First-principles data

Calculations on Cu13Co2 (C2/m) with EAM (force field) yield a bulk modulus of 134 GPa.
Calculations on BeHg3S4 (#215) (at 0.5 GPa) with HSE06 yield a calculated band gap of 1.4 eV.
Calculations on ZrMoSe4 (#8) with r²SCAN+SOC yield a calculated band gap of 0.0 eV.
Calculations on PbSnS3 (#221) (at 12 GPa) with r2SCAN yield a calculated band gap of 0.0 eV. Experimentally, PbSnS3 (orthorhombic, Pnma) at ambient pressure has a band gap of 1.05 eV.
Calculations on LuFeSi (#129) with PBEsol (remark: without LO-TO splitting) yield a highest zone-center phonon of 398 cm⁻¹.
Calculations on NiAs-type BaO (-1.6% biaxial strain in the (11-20) plane) with PBEsol yield a median energy of the optical transitions of 7.383 eV, an energy relative to the unstrained cell of 4.460 meV/atom and a mean in-plane stress, positive in tension of -2.103 GPa.
With SevenNet-0 (machine-learned potential), we obtain for Mo2Ru7Co3 (Pm) a lowest optical phonon at the zone centre (negative if imaginary) of -40.37 cm⁻¹.
With PET-OMat-S+D3(BJ) (machine-learned potential), we obtain for Be4ZnSe5 (#119) a shear modulus (Hill average) of 47.55 GPa, a Young's modulus (Hill average) of 118.2 GPa, an elastic constant C11 of 148.4 GPa, an elastic constant C12 of 25.33 GPa, an elastic constant C13 of 54.67 GPa and an elastic constant C33 of 124.2 GPa.
Calculations on TaRuCo2 (P4/mmm) (+2.4% uniaxial strain along [100], other dimensions held) with r2SCAN yield a density of states within about 0.2 eV of the Fermi level of 0.930 states/eV per atom, a mean Fermi velocity of 3.328 10⁵ m/s, an energy relative to the unstrained cell of 8.483 meV/atom and a uniaxial stress, positive in tension of 8.957 GPa.
Calculations on ordered ScSb0.5As0.25P0.25 (#164) with r²SCAN+SOC yield a density of states within about 0.2 eV of the Fermi level of 0.213 states/eV per atom.
Calculations on Mo4AuGeC2 (#187) (-2.4% uniaxial strain along [11-20]) with r2SCAN yield a lattice constant c of 13.00 Å, a density of 10.41 g/cm³, a mean distance to the nearest neighbour of 2.264 Å, a shortest distance from Au to its first shell of neighbours of 2.907 Å, a longest distance from Au to its first shell of neighbours of 3.120 Å and a mean transverse strain of 0.778 %.
Calculations on TeOBr4 (#87) with B3PW91 yield a calculated band gap of 1.3 eV.
With evGW@r²SCAN, we obtain for Sc6TeO12 (#148) (at 8 GPa) an onset of strong absorption (10 per μm) of 7.733 eV, a reflectance at 589 nm of 9.892 %, a refractive index at 589 nm of 1.918, an extinction coefficient at 589 nm of 0.000, a refractive index at 193 nm of 2.226 and an extinction coefficient at 193 nm of 0.000.
With LDA, we obtain for Mg2CdH6 (#225) a density of states within about 0.2 eV of the Fermi level of 0.119 states/eV per atom.
Calculations on 2H delafossite CuAlO2 (+1% biaxial strain in the (10-10) plane) with SCAN+rVV10 yield an electron effective mass of 0.69 electron masses.
With r2SCAN, we obtain for GdHgGa (#194) a formation energy of -0.6 eV per atom.
With rMGGAC, we obtain for Ca2PdAu3In2 (P3m1) (remark: doubtful: the run may have ended in a false, metastable or unconverged electronic or spin state) a density of states within about 0.2 eV of the Fermi level of 0.457 states/eV per atom.
Calculations on MnTiF6 (#2) (-3% biaxial strain in the (010) plane) with PET-OMat-S (machine-learned potential) yield an energy relative to the unstrained cell of 4.098 meV/atom and a mean in-plane stress, positive in tension of -1.530 GPa.
With PET-OMat-S (machine-learned potential), we obtain for SrNiCoSn2 (#129) a formation energy of -0.3 eV per atom.
Calculations on TaIrGe (P-43m) with r2SCAN yield a formation energy of -0.4 eV per atom.
With r2SCAN, we obtain for LaFeCN (#129) (at 5 GPa) a density of states within about 0.2 eV of the Fermi level of 0.373 states/eV per atom.
Calculations on HgAlInSe2Te2 (#5) with PBEsol yield a formation energy of -0.4 eV per atom.
With r²SCAN+rVV10, we obtain for Sn3Br4I2 (P-3m1) (+1% biaxial strain in the (0001) plane) a calculated band gap of 2.1 eV.
With rVV10, we obtain for SnS (#11) (on the lattice of SnSe) a mean distance to the nearest neighbour of 2.662 Å and a mean distance from the S site to its 3 nearest neighbours of 2.756 Å.
With RPA@r²SCAN, we obtain for V4Mn3 (R-3m) a formation energy of -0.2 eV per atom.
With r2SCAN, we obtain for Sb2B2P3As (#156) a formation energy of 0.0 eV per atom.
With CHGNet 0.3.0 (machine-learned potential), we obtain for UFe3B2 (#191) (+4.5% biaxial strain in the (0001) plane) an energy relative to the unstrained cell of 27.84 meV/atom and a mean in-plane stress, positive in tension of 11.15 GPa.
With HSE06, we obtain for Rb2VBr5 (#107) (-2.4% uniaxial strain along [001], other dimensions held) a magnetic moment of 0.2 μB per atom.
With r²SCAN+rVV10, we obtain for C5FeO5 (#15) (-1% biaxial strain in the (001) plane) (remark: doubtful) a hole mass (harmonic mean over directions) of 5.837 m_e.
Calculations on TiPt (#166) with LDA (remark: doubtful: it includes the strain energy of another functional's geometry) yield an energy relative to the Pmma structure of 379.8 meV/atom.
With r²SCAN+rVV10, we obtain for SbB3N4 (#8) a volume of 12 Å³ per atom.
Calculations on KZn4As3 (P4/mmm) with r²SCANh yield a calculated band gap of 0.9 eV.